{"compound": "Sc2SbSe", "space_group": "P-6m2", "system": "As substituting for Sb, 1 in 12", "method": "hybrid DFT (HSE06)", "density of electronic states g(E) within roughly 0.4 eV on either side of the Fermi level [states/eV per atom]": 0.357}
{"compound": "orthorhombic Sc3PtC", "space_group": "Imma, #74", "system": "neutral missing carbon atom (VC), periodic cell with 30 atoms", "method": "r2SCAN+D3(BJ)", "density of electronic states g(E) within roughly 0.4 eV on either side of the Fermi level [states/eV per atom]": 0.813}
{"compound": "hexagonal LaPt2Al3", "space_group": "P6/mmm, #191", "system": "neutral platinum-on-aluminum antisite defect (PtAl), periodic cell with 36 atoms", "method": "HSE12", "density of electronic states g(E) within roughly 0.4 eV on either side of the Fermi level [states/eV per atom]": 0.407}
{"compound": "monoclinic ZrTiSe4", "space_group": "P2/m, #10", "system": "zirconium-site aluminum (AlZr), 1/4 substitution", "method": "r2SCAN+D3(BJ)", "density of electronic states g(E) within roughly 0.4 eV on either side of the Fermi level [states/eV per atom]": 0.209}
{"compound": "rhombohedral ruthenium metal", "space_group": "R-3m, #166", "system": "neutral lattice vacancy (VRu) (site 2 of 2), periodic cell with 36 atoms", "method": "r2SCAN+D3(BJ)-ATM+SOC", "density of electronic states g(E) within roughly 0.4 eV on either side of the Fermi level [states/eV per atom]": 0.897}
{"compound": "V3Co", "space_group": "Pm-3n", "system": "Nb substituting for V, 1 in 24", "method": "DFT (r2SCAN)", "density of electronic states g(E) within roughly 0.4 eV on either side of the Fermi level [states/eV per atom]": 0.945}
{"compound": "rhombohedral ScTi3Ni8", "space_group": "R3m, #160", "method": "DFT (r2SCAN)", "density of electronic states g(E) within roughly 0.4 eV on either side of the Fermi level [states/eV per atom]": 1.057}
{"compound": "tetragonal Ca2Pd3AuSi4", "space_group": "P-4m2, #115", "system": "gold-site copper (CuAu), 1/4 substitution", "method": "OFR2", "density of electronic states g(E) within roughly 0.4 eV on either side of the Fermi level [states/eV per atom]": 0.468}